Simulation summary

Formula, Space group, Case, Functional, Result
rhombohedral LaAlO3, #167, "pair made of a Mg-for-Al substitution and a Si-for-Al substitution, C1 geometry, q = 0", HSE06 at r2SCAN's lattice, ⟨d(Si–O)⟩ over 2 O neighbors of the defect Si 1.775 Å
polar orthorhombic HfO2, #29, "pair made of a Si-for-Hf substitution and a Zr-for-Hf substitution, C1 geometry, q = 0", DFT (r2SCAN), ⟨d(Si–O)⟩ over 2 O neighbors of the defect Si 1.755 Å; net μ_spin 0 Bohr magnetons